Q: What does r2SCAN give for orthorhombic Rb4K8SbAsBi2 in Imm2, orthorhombic?
A: The formation energy referenced to the P-6m2 phases of Rb2K4SbBi and Rb2K4AsBi is -0.328 meV per atom.